First-principles data

r2SCANh gives FeBiSr2O6 (Fm-3m) a net moment of 0.00 μB/atom.
r2SCAN gives AlMnSr2O5 (Pmc2_1) a net moment of 0.00 μB/atom.
r2SCAN+rVV10 predicts that GeC4F3 (P1) has a net moment of 0.00 μB/atom.
r2SCAN predicts that Ru2MnP (Fm-3m) has a net moment of 1.00 μB/atom.